First-principles data

- triclinic Cu2C4N2H4SI2 [#2]: r²SCAN+rVV10 electron effective mass m* 3.90 m0
- orthorhombic K2LiInBi2 [#72]: r²SCAN+rVV10 electron effective mass m* 0.61 m0
- KSbO3-type Bi3Ru3O11: DFT-HSE06 electron effective mass m* 15.00 m0
- monoclinic C32H30Cl2N6Pd [#5]: r²SCAN+rVV10 electron effective mass m* 8.40 m0
- C12H11Br2CuN3 [P21]: r²SCAN+rVV10 electron effective mass m* 16.00 m0
- orthorhombic Li5NBr2 [#71]: DFT-r2SCAN electron effective mass m* 0.39 m0
- orthorhombic Tl2PaTaO8 [#65]: DFT-r2SCAN electron effective mass m* 0.42 m0
- monoclinic AuSb2O6 [#14]: DFT-HSE06 electron effective mass m* 0.34 m0
- monoclinic Ba3Al10GeO20 [#12]: DFT-r2SCAN electron effective mass m* 0.43 m0
- triclinic BiMgO(AsO4) [#2]: DFT-r2SCAN electron effective mass m* 1.10 m0
- triclinic Mn3V2Si3O12 [#2]: r²SCAN+U electron effective mass m* 15.00 m0
- triclinic RbUH2Br8 [#2]: r²SCAN+rVV10 electron effective mass m* 13.00 m0
- monoclinic ordered LiInSe1.5S0.5 [#5]: r²SCAN+rVV10 electron effective mass m* 0.28 m0
- KGdSe4 [P4/nbm]: r²SCAN+rVV10 electron effective mass m* 0.55 m0
- monoclinic K2UBr4Cl2 [#12]: r²SCAN+U electron effective mass m* 13.00 m0
- rhombohedral RbScO2 [#166]: DFT-r2SCAN electron effective mass m* 0.64 m0
- monoclinic Bi10O12(SeO4)3 [#5]: DFT-r2SCAN electron effective mass m* 0.86 m0
- triclinic Na4Ge2Se5 [#2]: r²SCAN+rVV10 electron effective mass m* 0.59 m0
- V4O5F7 [P1]: r²SCAN+U electron effective mass m* 1.90 m0
- triclinic C18H24CuN2O16S2 [#2]: r²SCAN+rVV10 electron effective mass m* 12.00 m0
- tetragonal ordered Ba0.5Ca0.5HgF4 [#119]: DFT-r2SCAN electron effective mass m* 0.57 m0
- monoclinic PbGaBrCl4 [#12]: r²SCAN+rVV10 electron effective mass m* 0.77 m0
- tetragonal CuGaAlO4 [#91]: DFT-r2SCAN electron effective mass m* 16.00 m0
- CsRh(SO4)2 [P-3]: DFT-r2SCAN electron effective mass m* 26.00 m0
- monoclinic Ga8O5(BO4)(BO3)3 [#8]: DFT-r2SCAN electron effective mass m* 0.43 m0
- cubic Sm3Cu3Sb4 [#220]: DFT-r2SCAN electron effective mass m* 0.26 m0
- orthorhombic NaCrF6 [#62]: r²SCAN+U electron effective mass m* 9.80 m0
- PbMgF4 [Cmc21]: DFT-r2SCAN electron effective mass m* 0.82 m0
- Zn3O(SO4)2 [Cmcm]: DFT-r2SCAN electron effective mass m* 0.46 m0
- monoclinic CdSiO3 [#15]: DFT-r2SCAN electron effective mass m* 0.39 m0
- orthorhombic LiGe3P3 [#26]: DFT-r2SCAN electron effective mass m* 0.36 m0
- orthorhombic GaTeI [#31]: r²SCAN+rVV10 electron effective mass m* 0.36 m0